Simulation summary

Task: estimate the DFT (r2SCAN) result for an O atom (bonded to 2 Ga and 1 Zn; 3.52 Å from the defect) at an O vacancy holding one H (charge -1; as H on metal; the missing O was bonded to 1 In and 2 Zn; nearest metals Zn at 1.9 Å, In at 2.4 Å, Zn at 2.8 Å, Ga at 3.2 Å and Ga at 3.4 Å) in a-InGaZnO4 (low density, 5.24 g/cc) (remark: not checked against measurements; a learned potential made the glass; metals trap two of the electrons, and in HSE06 such forms are almost never as stable as charge +1; without the cell's charged background, about 0.2 eV higher per unit of positive charge; with the core hole its sign may differ).
Answer: initial-state O 1s core-level shift (CLS) from the mean O binding energy in the defect-free film -0.48 eV and O 1s binding energy shift without final-state effects, relative to the same atom in the absence of the defect -0.50 eV

Q: What does optB88-vdW//rev-vdW-DF2 give for C–N bond scission in CN* to give C* + N* on Ru(0001) at a precoverage of 5.9 N nm⁻² (1.02 nm² of surface per periodic cell) (remark: the same calculation in rev-vdW-DF2 missed its lab check on clean surfaces' barriers)?
A: The activation energy from the adsorbed reactant is 2.35 eV, the transition-state energy relative to the separately adsorbed products is 1.76 eV and the coverage-induced shift of the transition-state energy from its clean-surface value, both relative to the gas phase is 1.58 eV.

Q: What does RPBE give for In at the coincidence interface of Cu(111) with Ta-terminated WC-type TaN(0001) (one solute atom per 0.66 nm², matched at 4:3 surface cells, rotated by 30°, TaN strained by -0.6% and -0.6%) (remark: the same calculation in r2SCAN missed its lab check; an idealized interface, with no sites tried inside the TaN; the conductor would break within itself first)?
A: The Rice-Wang change in work of separation per solute atom, solute on the TaN fracture surface (negative if embrittling) is -1.01 eV.

Q: What does DFT (PBEsol) give for polar Pca2₁ ZrO2 containing Ca on 3.12% of cation sites together with compensating O-site vacancies on 1.56% of O sites (film orientation (001), biaxial strain -2%, one Zr31CaO63 SQS, switching path: uniform, via Pbcm, oxygen through the cation planes) (remark: the same calculation in r2SCAN+rVV10 missed its lab check; real films switch at far lower fields)?
A: The intrinsic switching field from the maximum slope of the energy path, forward is 17.5 MV/cm and the intrinsic Ec from the steepest slope of the path (backward) is 18.2 MV/cm.

Q: What does ωB97M-V//ωB97X-D3(BJ) give for gaseous C2F5Br (name: bromopentafluoroethane)?
A: The E(cation//cation) − E(cation//neutral) is -0.44 eV.

Task: estimate the r2SCAN+rVV10 result for In/1H-MoTe2 free-standing monolayer with one Te2 double vacancy, both Te atoms of a column removed (one In atom) (in its adsorbed configuration) (remark: this method missed its lab check).
Answer: distance from the sheet's mid-plane 2.88 angstrom

Q: What does B2GP-PLYP-D3(BJ)//ωB97X-D3(BJ) give for gaseous GaMe2 (name: dimethylgallium) (remark: not checked against measurements)?
A: The ionisation energy (vertical) is 6.97 eV, the adiabatic ionisation potential (AIP) is 5.87 eV, the vertical electron affinity is 0.54 eV, the adiabatic electron affinity Eea is 0.93 eV and the first VDE of the corresponding monoanion is 1.22 eV.

Q: What does DFT (r2SCAN) give for a Ga atom (bonded to 4 O at 1.84 to 1.92 Å) in amorphous In-Ga-Zn-O (In:Ga:Zn = 2:2:1) (quenched structure 7, no defects) (remark: such values missed their lab check; a learned potential made the glass)?
A: The ⁷¹Ga QCC (C_Q) is -16.6 MHz and the η (EFG) is 0.80.

Task: estimate the DFT (PBEsol) result for Ga,Sc-codoped m-ZrO2 (P21/c), 3.12% Ga and 3.12% Sc per cation site, compensating V_O on 1.56% of O sites (fully relaxed, single Zr30GaScO63 SQS) (remark: not checked against measurements).
Answer: smallest of the three pseudocubic lattice parameters 5.131 angstrom, bpc (apc ≤ bpc ≤ cpc) 5.195 angstrom and longest pseudocubic lattice constant 5.286 angstrom

Task: estimate the r2SCAN-D4//ωB97X-D3(BJ) result for dissociative ionization of gas-phase GaF3 by electron impact to give GaF2⁺ + F + 2e⁻ (remark: not checked against measurements).
Answer: thermochemical onset at 0 K 14.42 eV

Task: estimate the CCSD(T)//ωB97X-D3(BJ) result for the loss of one Nb atom from Nb(SH) to give SH in the gas phase (remark: not checked against measurements).
Answer: BDE(0 K) 3.57 eV

Q: What does r2SCAN+rVV10 give for the reaction Si-OH + NH3 → Si-NH2 + H2O of one molecule with one Si-OH bond in OH-containing amorphous SiO2 (OH/Si molar ratio 1/6, cell composition Si36O75H6) (one site selected for low TS energy, d(Si–O) = 1.61 Å, ∠Si–O–H = 125°, attacked Si with 4 O neighbors, leaving O with 1 H and 1 Si) (remark: barely checked against measurements; the glass is a bond-switching model; probably about 0.2 eV too low, to judge by coupled cluster on molecules)?
A: The E(TS) − E(free molecule) − E(empty glass) is 0.90 eV.

Task: estimate the r2SCAN+rVV10 result for an N atom (bonded to 2 C and Zr, and to Al of the surface; one of 2 alike) of intact adsorbed ZrCp(NMe2)3 on pristine (0001) facet of α-phase Al2O3 (at a coverage of 0.73/nm²) (remark: partly dissociated, with a bond stretched by over 18%; at best metastable, as a reacted form is lower).
Answer: shortest N–C bond length 1.47 angstrom, longest N–C bond length 1.48 angstrom, r(N-Zr) 2.37 angstrom, bond length between adsorbate N and surface Al 1.91 angstrom and z coordinate relative to the highest non-hydrogen atom of the slab without adsorbate 2.2 angstrom

Task: estimate the transition-state theory on r2SCAN+rVV10 result for the reaction SiH3CH3(g) → SiH2CH3* + H* (dissociative adsorption; SiH2CH3 goes to the Ge atom and H to the Si atom) at two bonded surface atoms (bare Si and bare Ge) on otherwise H-terminated Si(110) (cell cross-section 1.25 nm² parallel to the surface) (remark: this method missed its lab check on barriers).
Answer: log10(k/s⁻¹) from the adsorbed state at 800 °C 10.3 and log10(k/s⁻¹) from the adsorbed state at 1000 °C 10.6

Q: What does a mean-field microkinetic model on r2SCAN+rVV10//rev-vdW-DF2 (worse than guessing on published processes) give for the Mo(PhMe)2/H2O thermal ALD process for Mo on Mo(110) (doses: 10 Pa for 2 s then 100 Pa for 10 s, with 5 s purges) (remark: this model missed its lab check; the model has no sink for the precursor's carbon, so any that stays limits growth; saturation is unsure, as dense layers rebuild the surface; no growth of Mo, with solid MoC favoured; that may be false, as this functional puts deposition too far uphill)?
A: The net GPC (Mo, 400 °C) is 0.042 atoms/nm².

Task: estimate the ωB97M-V//ωB97X-D3(BJ) result for the gas-phase dissociative electron attachment e⁻ + Ge(OH)(acac) → Ge(OH)⁻ + acac (acac: acetylacetonato) (remark: not checked against measurements).
Answer: thermochemical onset at 0 K 3.52 eV

Q: What does r2SCAN+rVV10 give for wurtzite ZnO with Ca on 8.33% of the cation sites ((0001) film at -3% biaxial strain, one quasi-random Zn44Ca4O48 cell, single domain) (remark: not checked against measurements)?
A: The piezoelectric modulus e33 is 1.02 C/m², the piezoelectric modulus e31 is -0.80 C/m², the piezoelectric modulus e15 is -0.66 C/m² and the e31,eff of a substrate-clamped thin film is -1.32 C/m².

Task: estimate the ωB97X-D3(BJ) result for the transition state of the gas-phase reaction Si(CH3)3(N(CH3)2) + Si(NH2)(OSiH3)3 → Si(CH3)3(NHSi(OSiH3)3) + HN(CH3)2 (singlet path; second reactant: a molecular model of an amino group on oxide; surface modeled: silicon oxynitride).
Answer: length of the developing hydrogen–nitrogen bond 1.06 angstrom and Mayer bond order between the bond-forming H and N atoms 0.80

Q: What does ωB97M-V//ωB97X-D3(BJ) give for the gas-phase dissociation Te(SiMe3)Cl⁺ → TeCl + SiMe3⁺ (remark: not checked against measurements)?
A: The ΔE_diss(0 K) is 1.06 eV.

Q: What does DFT (PBEsol) give for substitutional Hf on the Ir site at the 1/2⟨110⟩ edge dislocation in Ir (space group Fm-3m) (slip vector 1/2⟨110⟩ on (111), line sense along ⟨112⟩, one defect per 9.4 Å of dislocation length) (remark: the same calculation in r2SCAN missed its lab check in other metals)?
A: The defect–dislocation binding energy, positive for attraction is 1.02 eV.

Task: estimate the r2SCAN+rVV10 result for the reaction In (adatom) + Ge (top layer) → In (top layer) + Ge (adatom) (incorporation of an adatom) on bare germanium (001) wafer surface, 2×1 reconstructed (cell cross-section 2.56 nm² parallel to the surface).
Answer: d_avg(In–host) for the In adatom's bonds 2.96 angstrom and average In–host bond length for In in the top layer 2.67 angstrom

Q: What does r2SCAN+rVV10 give for the band of the C-C stretch of CH3 bonded to C (mixed with the wag of CH2 bonded to C and Si; one mode per cell) at the reacting site after the step O-H* + Si(nPr)Cl3 → O-Si(nPr)Cl2* + HCl on OH-terminated α-cristobalite SiO2(101) with 4.9 single Si-OH groups per nm² (cell covering 1.6 square nanometres) (remark: not checked against measurements; the product may have lower forms)?
A: The surface-normal component of the infrared intensity per cell is 0.1 km/mol.

Q: What does RPA@PBEsol//r2SCAN+rVV10 give for hydroxylated monoclinic HfO2(-111) with 2.3 terminal OH, 2.3 bridging OH and 2.3 H2O per nm², with SiH4 adsorbed (molecularly adsorbed at 0.76 per nm²) (remark: not checked against measurements)?
A: The E_ads (negative for stable adsorption) is -0.24 eV.

Task: estimate the ωB97X-D3(BJ) result for the gas-phase ligand-exchange reaction SiHCl3 + SiH2Cl2 → SiCl4 + SiH3Cl.
Answer: activation entropy ΔS‡ at 298 K and 1 bar for the singlet pathway from isolated reactants -163.8 J/(mol K) and ZPE(TS) − ΣZPE(isolated reactants) for the singlet path 1.8 kJ mol⁻¹